r2SCAN+rVV10 gives Sr2P2S6 (P21/c) a density of 3.02 g/cm³, an energy above competing phases of -75 meV/atom and a cohesive energy of 4.29 eV/atom.
r2SCAN, from the optical spectrum predicts that NiPdTe (Pnma) has a plasma energy of the free electrons of 3.66 eV.
r2SCAN+rVV10 gives SnLi₂GeS₄ (C2) a volume of 20.8 Å³/atom.
r2SCAN+rVV10 gives Ga (R-3m) a density of 6.38 g/cm³, a cohesive energy of 2.94 eV/atom and a states at Fermi level of 0.311 per eV per atom. Measurements on Ga (Cmce) find a density of 5.9 g/cm³ (298 K, rounded value) and a cohesive energy of 2.78 eV per atom.
HSE06 hybrid DFT predicts that Th₂NaAs₃ (Immm) has a computed least direct gap of 0.73 eV.
r2SCAN meta-GGA gives SnCdNa₂S₄ (I-42m) a formation energy of -0.93 eV/atom.
r2SCAN meta-GGA gives Ga₇Zn₄Ca₃ (Immm) a density of 5.49 g/cm³, an energy above competing phases of 57 meV/atom, a cohesive energy of 2.67 eV/atom and a states at Fermi level of 0.28 per eV per atom.
r2SCAN meta-GGA predicts that TaCsF₆ (Cmmm) has a volume of 19.2 Å³/atom.
r2SCAN meta-GGA predicts that Al₂ScLu (Fm-3m) has a volume of 20.2 Å³/atom.
r2SCAN+rVV10 predicts that CsInSe₂O₆ (R-3m) has a formation energy of -1.43 eV/atom.
optB86b-vdW predicts that AgTlNa₂Br₄ (P4/mmm) has a volume of 28.8 Å³/atom.
r2SCAN+U predicts that rutile-type BeF₂ (no spin) has a density of 3.46 g/cm³. In the lab, BeF2 (amorphous, vitreous) shows a density of 2 g/cm³.
r2SCAN meta-GGA predicts that RbYSnF6 (P21/m) has a volume of 17.7 Å³/atom.
r2SCAN+rVV10 predicts that YGaO (P4/nmm) has a density of 5.14 g/cm³, an energy above competing phases of 142 meV/atom, a cohesive energy of 5.71 eV/atom and a states at Fermi level of 0.37 per eV per atom.
r2SCAN meta-GGA predicts that Be₂Tc (P-62m) has a volume of 9.8 Å³/atom.
r2SCAN+rVV10 predicts that TaLuO₄ (I4₁/a) has a formation energy of -3.57 eV/atom.